Simulation summary

Task: estimate the r²SCAN + T-matrix and Boltzmann transport result for the S_Si defect in Si (charge +2, no free-carrier scattering, 1e20 defects/cm³) (remark: this method missed its lab check on dopants that give free carriers).
Answer: mean phonon-defect scattering rate from the force-constant change alone (1 THz) 0.029 ns⁻¹, mean phonon-defect scattering rate from the force-constant change alone (1.5 THz) 0.16 ns⁻¹, mean phonon-defect scattering rate from the force-constant change alone (2 THz) 0.55 ns⁻¹, mean phonon-defect scattering rate from the force-constant change alone (3 THz) 4.0 ns⁻¹, mean phonon-defect scattering rate from the force-constant change alone (4 THz) 30 ns⁻¹ and mean phonon-defect scattering rate from the force-constant change alone (6 THz) 36 ns⁻¹

Q: What does HISS give for an N dangling bond (backed by two Si) near the interface of nitrided SiO2 on Si0.75Ge0.25(110) strained to Si (0.2 Å into the Si0.75Ge0.25 from interface 2) (remark: one site in one model; the defect moves or rebonds away from this site; the same calculation in HSE06 failed its lab check on Si and SiC)?
A: The transition level above valence band of Si0.75Ge0.25 (+1/0) is 0.42 eV.

Task: estimate the RPBE result for P solute at the Σ9(114)[1-10] STGB in fcc Rh (one solute atom per 1.23 nm²) (remark: only its sign in r2SCAN was checked against measurements; the fracture surfaces are metastable).
Answer: Rice-Wang change in the work of separation per solute atom (negative if embrittling) (solute at its most stable site on either fracture surface) -1.51 eV

Task: estimate the harmonic transition-state theory on optB88-vdW//rev-vdW-DF2 result for the reaction BC* → B* + C* on Ir(211) (remark: the same calculation in rev-vdW-DF2 missed its lab check on barriers).
Answer: log10 of the forward rate constant in s⁻¹ (200 °C) 4.1, log10 of the forward rate constant in s⁻¹ (300 °C) 5.6, log10 of the forward rate constant in s⁻¹ (400 °C) 6.7 and log10 of the backward rate constant in s⁻¹ (300 °C, per site at unit coverages) 3.6